{"compound": "perovskite CaSnO3(010) covered by cubic TiIr3(100)", "method": "r2SCAN+rVV10", "minimum interfacial distance [Å]": 1.86, "interface dipole potential [eV]": 0.508}
{"compound": "cubic ScPtSb(110) covered by monoclinic As2Se3(010)", "method": "r2SCAN+rVV10", "ideal work of separation (W_sep) [J m-2]": 0.992, "minimum interfacial distance [Å]": 2.59, "interface dipole potential [eV]": 0.895}
{"compound": "NbW gate electrode on a-HfO2", "method": "r2SCAN with HSE06 band edges", "remark": "a learned potential made the glass; doubtful", "hole injection barrier [eV]": 4.09}
{"compound": "bilayer with InOBr on top of WSSe", "method": "r2SCAN+rVV10 with HSE06 band edges", "CBO (top layer − the bottom layer) [eV]": -0.958}
{"compound": "cubic BaO(100) covered by β′-NbRu(101)", "method": "r2SCAN+rVV10", "remark": "this method failed a lab check: work of separation", "ideal work of separation (W_sep) [J m-2]": 1.46}
{"compound": "CaCl2O4 bilayer", "method": "r2SCAN+rVV10", "remark": "this method failed a lab check: normal stiffness", "perpendicular interlayer spring constant per unit area (k_⊥) [GPa/nm]": 67.7}
{"compound": "W(110) bonded to TaN-terminated ε-TaN-structured TaN(11−21)", "method": "r2SCAN+rVV10", "separation work [J m-2]": 3.61, "work of adhesion W_ad (at most 2γ_metal) [J m-2]": 3.61, "contact angle θ [°]": 94.5, "equilibrium interfacial distance d_0 [Å]": 2.02}
{"compound": "orthorhombic V2MoO8(010) covered by hexagonal TaB2(0001)", "method": "r2SCAN+rVV10", "remark": "this method failed a lab check: work of separation", "ideal work of separation (W_sep) [J m-2]": 3.94}
{"compound": "rhombohedral MoS2(0001) covered by hexagonal Ru(0001)", "method": "r2SCAN+rVV10", "minimum interfacial distance [Å]": 2.37, "interface dipole potential [eV]": 0.154}
{"compound": "trigonal PtSe2(0001) covered by cubic NiAl(110)", "method": "r2SCAN+rVV10", "ideal work of separation (W_sep) [J m-2]": 1.05, "minimum interfacial distance [Å]": 2.32, "Φ(film) − Φ(substrate) [eV]": -0.0279}
{"compound": "a-Al0.5B0.5O0.33N0.78/GaN interface", "method": "r2SCAN with hybrid band edges", "remark": "a learned potential made the glass; this method failed a lab check: barrier for electrons", "ΔE_c (insulator minus the semiconductor) [eV]": 2.57}
{"compound": "tetragonal Ca2ZnN2(001) covered by cubic YN(100)", "method": "r2SCAN+rVV10", "ideal work of separation (W_sep) [J m-2]": 2.40, "minimum interfacial distance [Å]": 2.36, "interface dipole potential [eV]": 1.90}